Within r2SCAN, orthorhombic bismuth sesquioxide (Bi$_{2}$O$_{3}$) (P2$_{1}$2$_{1}$2) is found to have a modulus of elasticity in shear of 27 GPa and a Young's modulus E of 66 GPa. When Bi2O3 (β (tetragonal)) is measured, the Young's modulus is 90 GPa (490 nm film on fused quartz, (021) oriented, nanoindentation).

monoclinic La$_{3}$SiPI$_{2}$ (P2$_{1}$/m) was studied in HSE06, where its computed direct band gap equals 0.13 eV and its computed band gap including spin-orbit coupling equals 0.12 eV.

Within r2SCAN, RbLi2Mn2SiAs (P4/nmm) is found to have a computed direct band gap of 1.02 eV.

monoclinic CaCoSi$_{2}$ (111) (P2$_{1}$/m) (no spin) was studied in r2SCAN, where its workfunction equals 3.80 eV.

triclinic Ca$_{4}$Sc$_{7}$HfZr$_{4}$AsS$_{23}$ (P1) was studied in r2SCAN, where its calculated density equals 3.21 g/cm3, its energy above the convex hull of competing phases equals 7 meV/atom and its cohesive energy equals 5.49 eV per atom.

tetragonal Hf$_{2}$Os$_{3}$Ga$_{2}$ (I4/mmm) was studied in r2SCAN, where its bulk modulus B equals 227 GPa.

Within HSE06, Hg7Si12O24 (P6/mmm) is found to have a computed band gap of 1.56 eV.

Within r²SCAN+rVV10, tetragonal Be$_{5}$Sb$_{2}$Te$_{4}$ (103) (I4$_{1}$/amd) (remark: may be polar) is found to have an E$_{surf}$ of 0.70 J/m².

monoclinic barium metaborate (BaB$_{2}$O$_{4}$) (P2$_{1}$/c) was studied in HSE06, where its computed band gap equals 6.74 eV. Experimentally, BaB2O4 (β, R3c) has a band gap of 6.2 eV (single crystal, 298 K, direct).

Within PBEsol, rhombohedral TiNi$_{3}$Zn$_{4}$ (R$\bar{3}$m) is found to have a calculated density of 8.14 g/cm3, an energy above the convex hull of competing phases of 136 meV/atom and a total density of states (TDOS) at E$_{F}$ of 0.75 per eV per atom.

Within r2SCAN, tetragonal Ta$_{9}$W$_{12}$SnBi (P4mm) is found to have an E$_{f}$ of -0.06 eV per atom.

Within r2SCAN, orthorhombic NiPt$_{3}$Si (Pmma) is found to have a calculated density of 15.38 g/cm3, an energy above the convex hull of competing phases of 100 meV/atom, a cohesive energy of 5.67 eV per atom and a total density of states (TDOS) at E$_{F}$ of 0.55 per eV per atom.

Within DD-r²SCANH with spin-orbit coupling, CsWO3F (P-6) is found to have a computed band gap of 5.76 eV.

NaGaO2 (R-3m) was studied in DD-r²SCANH with spin-orbit coupling, where its lowest direct band-to-band transition energy minus band gap in DD-r2SCANH equals 0.21 eV.

Within r2SCAN, trigonal LiAl$_{7}$O$_{2}$N$_{6}$ (P$\bar{3}$m1) is found to have an E$_{f}$ of -1.85 eV per atom.

Within r²SCAN+rVV10, Mg3In6SnTe6I8 (P3m1) is found to have a magnetization M of 0.00 μB/atom.

cubic KPrPd$_{6}$O$_{8}$ (Pm$\bar{3}$) was studied in r2SCAN, where its average volume per atom equals 12.5 Å^3/atom.

monoclinic MgCdBe$_{2}$Te$_{4}$ (Pc) was studied in r2SCAN, where its computed band gap equals 2.45 eV.

tetragonal hafnium oxysulfide (HfOS) (P4/nmm) was studied in HSEsol, where its E$_{f}$ equals -2.76 eV per atom.

CeThO4 (P-3m1) was studied in r²SCAN+rVV10, where its computed direct band gap equals 1.77 eV.

Within RPBE, tetragonal ZrRu$_{2}$Si$_{2}$ (001) (I4/mmm) is found to have an E$_{ads}$(H) from RPBE of -0.16 eV.

H$_{i}$ in monoclinic silicon monoselenide (SiSe) (P2$_{1}$/c) was studied in r²SCAN+rVV10, against HSE06's band edges, where its donor ionization energy ΔE$_{D}$ from the conduction band edge equals 0.73 eV, its acceptor CTL w.r.t. VBM equals 0.30 eV, its depth of the defect's deepest level from the nearer band edge equals 0.30 eV and its defect formation energy of interstitial hydrogen in the +1 charge state for E$_{F}$ at the top of the valence band equals 1.43 eV.

trigonal Li$_{19}$Ga$_{8}$C$_{48}$ (P3m1) was studied in r²SCAN+rVV10, where its magnetization M equals 0.00 μB/atom.

Within r²SCAN+U, the (211) surface of KMnO4 (Pnma) (no spin) is found to have an E$_{surf}$ of 0.17 J/m².